| Crystal | Space group | Case | Functional | Remark | Defect–dislocation binding energy at EF = EV + 0.53 eV, positive for attraction [eV] | Defect–dislocation binding energy at EF = EV + 2.23 eV, positive for attraction [eV] |
|---|---|---|---|---|---|---|
| silicon carbide | F-43m | Ga substituting for Si at the C core of a 30° Shockley partial, Burgers vector 1/6⟨112⟩, line along ⟨110⟩, glide plane (111), core structure: glide set, with its core atoms paired along the line, one defect per 12.3 Å of line | HSE06 on r2SCAN geometries | the same calculation in r2SCAN missed its lab check in Si | 0.84 | 0.46 |